DFT results

* tetragonal Cd4Sr2Ba2Si3Ge [I4mm], on the lattice of Ba2Sr2Mg4Si3Ge: r2SCAN wavenumber of the lowest-lying optical phonon at the Brillouin zone centre (negative if imaginary) 65.24 1/cm
* monoclinic Zn3MgCdSTe4 [Cm]: PBEsol cell volume per atom 28.1 Å³/atom
* hexagonal SnZr4C2As [P-6m2]: r2SCAN+SOC cell volume per atom 17.3 Å³/atom
* orthorhombic Al2GaInLa [Cmcm]: HSE06 formation energy per atom -0.43 eV/atom
* tetragonal LaVO4 [I41/amd]: vdW-DF-cx computed smallest direct gap 3.012 eV
* HfTiSe6 [Pm]: LDA (remark: doubtful: the gap is so narrow that the bands may be crossed or inverted) computed band-gap energy 0.03 eV
* pyrochlore Hf2La2O7: PBEsol computed smallest direct gap 4.202 eV
* orthorhombic LaGe [Pnma]: HISS average DOS within approximately ±0.2 eV of the Fermi level 0.616 states/eV per atom
* hexagonal SnPdLa [P-6m2]: PBEsol cell volume per atom 24.2 Å³/atom
* tetragonal ordered Cd0.5Hg0.5S [P-4m2], at 2 GPa: CHGNet 0.3.0 (machine-learned potential) wavenumber of the lowest-lying optical phonon at the Brillouin zone centre (negative if imaginary) 30.94 1/cm
* cubic RhOsFeGe [F-43m]: LDA (VWN) average DOS within approximately ±0.2 eV of the Fermi level 0.972 states/eV per atom, mean Fermi velocity ⟨v_F⟩ 2.374 10⁵ m/s, DOS spin polarization near E_F -42.58 %, maximum local spin moment 2.827 Bohr magnetons
* monoclinic ZrHf2Te3S2Se [Cm]: rVV10 formation energy per atom -1.16 eV/atom
* rhombohedral WLi3O3F3 [R3]: PET-OMat-S+D3(BJ) (machine-learned potential) C44 23.33 GPa, polycrystalline Poisson's ratio ν (Hill average) 0.288, aggregate compressional wave velocity V_P 4.707 km s⁻¹, polycrystalline shear wave velocity 2.570 km s⁻¹, Θ_D (elastic) 390.7 K
* orthorhombic WV2Ta3 [Cmmm], on the lattice of Ta3Nb2W: PBEsol+DMFT maximum PM-phase persistent d-shell moment 0.706 Bohr magnetons, largest instantaneous d-shell magnetic moment 2.011 Bohr magnetons, m*/m_band 1.402
* monoclinic InPdSr [C2/m]: r2SCAN+SOC formation energy per atom -0.67 eV/atom
* YCd2SbO6 [R3]: PBEsol wavenumber of the lowest-lying optical phonon at the Brillouin zone centre (negative if imaginary) 86.57 1/cm, ⟨ε_∞⟩ 4.667, zero-frequency electronic refractive index (directional average) 2.160, signed birefringence (n_ε − n_ω) -0.057